Simulation summary

Task: estimate the r²SCAN+rVV10 result for rutile TiO2 with 1 Al for Ti and 1 F for O in 8 formula units (lowest arrangement found, (001) film at 0% biaxial strain, space group Cm, the ideal rutile cell's axes a ≤ b) (remark: not checked against measurements).
Answer: unit cell parameter a 4.571 Å, cell length b 4.571 Å, c-axis lattice constant 2.943 Å, volume per f.u. 30.74 Å^3 and maximum lattice angle deviation from 90° 0.9 °

Q: What does LDA give for anatase TiO2 with 1 Ca for Ti and 2 Ta for Ti in 8 formula units (lowest arrangement found, stress-free, space group P1, the ideal anatase cell's axes a ≤ b) (remark: not checked against measurements)?
A: The unit cell parameter a is 3.750 Å, the cell length b is 3.812 Å, the c-axis lattice constant is 10.201 Å, the volume per f.u. is 36.45 Å^3 and the maximum lattice angle deviation from 90° is 0.7 °.

Q: What does PBEsol give for Os1 Si1 [Pm3̄m, cubic]?
A: The unit-cell parameter a is 2.9343 Å.
Experimentally, it has a = 2.96 Å (B2).

Task: estimate the r2SCAN result for NaTl-type LiCd [Fd3̄m, cubic].
Answer: unit-cell parameter a 6.673 Å
When it is measured, a = 6.7 Å (289 K, X-ray diffraction).